DFT results

## amorphous SiO2 with 4.1 OH per nm², reaction [C11H19O2]* + HfCl4 → Cl* + [C11H19O2]HfCl3 at a full inhibitor layer of 2,2,6,6-tetramethyl-3,5-heptanedione (enol) (bound by Hthd + OH* → C11H19O2* + H2O; 1.4 per nm²), 1.45 nm² cell, gas at 10 Pa
transition-state theory on r2SCAN+rVV10 results
remark: not checked against measurements; an unconfirmed saddle; one patch of a glass that a learned potential made; the reference layer relaxed to a lower form; the slab has a lower form; with estimated vibrations
log10 of the net turnover frequency in s⁻¹ at 150 °C, neglecting competing reactions: -16.9
log10 of the net turnover frequency in s⁻¹ at 250 °C, neglecting competing reactions: -13.9
log10 of the net turnover frequency in s⁻¹ at 350 °C, neglecting competing reactions: -11.8

## amorphous Si<sub>3</sub>N<sub>4</sub> surface with 4.3 NH<sub>2</sub> nm⁻² and 4.3 NH nm⁻², reaction N-H* + MoO2Br2 → N-MoO2Br* + HBr, 1.16 nm² supercell, gas pressure 10 Pa
transition-state theory on rev-vdW-DF2//r2SCAN+rVV10 results
remark: this method missed its lab check on sticking probabilities; its edge-sharing tetrahedra may be unusually reactive; one patch of a glass that a learned potential made; the adsorbed by-product has given its proton to another atom; the slab has a lower form; with estimated vibrations
log10 of the net turnover frequency in s⁻¹ at 150 °C, neglecting competing reactions: 2.4
log10 of the net turnover frequency in s⁻¹ at 250 °C, neglecting competing reactions: 2.9
log10 of the net turnover frequency in s⁻¹ at 350 °C, neglecting competing reactions: 2.7
log10 of the net turnover frequency in s⁻¹ at 450 °C, neglecting competing reactions: 2.5

## clean Ru(0001), reaction HfCl4 → HfCl3* + Cl* at a full inhibitor layer of benzenethiol (bound by PhSH → C6H5* + S* + ½ H2; 1.9 per nm²), less one molecule per cell,, 1.57 nm² supercell, gas pressure 10 Pa
transition-state theory on r2SCAN+rVV10 results
remark: not checked against measurements; the product can fall back, so it assumes a further step that takes 1 s; with estimated vibrations
log10 of the net turnover frequency in s⁻¹ at 150 °C, neglecting competing reactions: 2.2
log10 of the net turnover frequency in s⁻¹ at 250 °C, neglecting competing reactions: 1.9
log10 of the net turnover frequency in s⁻¹ at 350 °C, neglecting competing reactions: 1.7

## a-Al<sub>2</sub>O<sub>3</sub> (7.2 OH/nm²), reaction O-H* + WF6 → O-WF5* + HF, 1.11 nm² supercell, gas pressure 10 Pa
transition-state theory on r2SCAN+rVV10 results
remark: this method missed its lab check on sticking probabilities; a higher saddle may lie on the way; includes a surface proton's move; one patch of a glass that a learned potential made; other bonds change too; the slab has a lower form
log10 of the net turnover frequency in s⁻¹ at 150 °C, neglecting competing reactions: -1.3
log10 of the net turnover frequency in s⁻¹ at 250 °C, neglecting competing reactions: 2.1
log10 of the net turnover frequency in s⁻¹ at 350 °C, neglecting competing reactions: 3.7
log10 of the net turnover frequency in s⁻¹ at 450 °C, neglecting competing reactions: 3.6

## bare W(110), reaction [C2H3O2]* + MoCp2H2 → H* + [C2H3O2]MoH(C5H5)2* (MoCp2H2 = bis(cyclopentadienyl)dihydridomolybdenum) at a full inhibitor layer of acetic acid (bound by AcOH → C2H3O2* + ½ H2; 7.4 per nm²), less one molecule per cell,, 1.48 nm² cell, gas at 10 Pa
transition-state theory on optB88-vdW//r2SCAN+rVV10 results
remark: not checked against measurements; from a constrained structure, not a true saddle; the final products' energy is unknown; with estimated vibrations
log10 of the net turnover frequency in s⁻¹ at 150 °C, neglecting competing reactions: -84.3
log10 of the net turnover frequency in s⁻¹ at 250 °C, neglecting competing reactions: -68.3
log10 of the net turnover frequency in s⁻¹ at 350 °C, neglecting competing reactions: -57.5

## clean Mo(110), reaction [C4H9S]* + GaCl3 → Cl* + [C4H9S]GaCl2* at a full inhibitor layer of butanethiol (bound by BuSH → C4H9S* + ½ H2; 5.9 per nm²), less one molecule per cell,, 1.54 nm² supercell, gas pressure 10 Pa
transition-state theory on optB88-vdW//r2SCAN+rVV10 results
remark: not checked against measurements; from a constrained structure, not a true saddle; other bonds change too; the top may be a constrained point on the way into the layer; with estimated vibrations
log10 of the net turnover frequency in s⁻¹ at 150 °C, neglecting competing reactions: -0.8
log10 of the net turnover frequency in s⁻¹ at 250 °C, neglecting competing reactions: -0.7
log10 of the net turnover frequency in s⁻¹ at 350 °C, neglecting competing reactions: -0.6

## a-HfO<sub>2</sub> (6.7 OH/nm²), reaction [C4H7O2]* + HfCp(NMe2)3 → NMe2* + [C4H7O2]Hf(C5H5)(NMe2)2* (HfCp(NMe2)3 = (cyclopentadienyl)tris(dimethylamido)hafnium) at a full inhibitor layer of butanoic acid (bound by nPrCOOH + OH* → C4H7O2* + H2O; 5.0 per nm²), 1.19 nm² supercell, gas pressure 10 Pa
transition-state theory on ωB97M-V//r2SCAN+rVV10 results
remark: not checked against measurements; from a constrained structure, not a true saddle; one patch of a glass that a learned potential made; the final products' energy is unknown; with estimated vibrations
log10 of the net turnover frequency in s⁻¹ at 150 °C, neglecting competing reactions: -40.6
log10 of the net turnover frequency in s⁻¹ at 250 °C, neglecting competing reactions: -34.2
log10 of the net turnover frequency in s⁻¹ at 350 °C, neglecting competing reactions: -29.9

## bare TiN(100), reaction Mo(NtBu)2(NMe2)2 → Mo(NtBu)2(NMe2)* + NMe2* (Mo(NtBu)2(NMe2)2 = bis(tert-butylimido)bis(dimethylamido)molybdenum) at a full inhibitor layer of butanal (bound by butanal → C4H7O* + ½ H2; 5.6 per nm²), less one molecule per cell,, 1.78 nm² cell, gas at 10 Pa
transition-state theory on rev-vdW-DF2//r2SCAN+rVV10 results
remark: not checked against measurements; a product has no bond to the surface, and might desorb; an unconfirmed saddle; the product can fall back, so it assumes a further step that takes 1 s; with estimated vibrations
log10 of the net turnover frequency in s⁻¹ at 150 °C, neglecting competing reactions: -29.3
log10 of the net turnover frequency in s⁻¹ at 250 °C, neglecting competing reactions: -25.7
log10 of the net turnover frequency in s⁻¹ at 350 °C, neglecting competing reactions: -24.5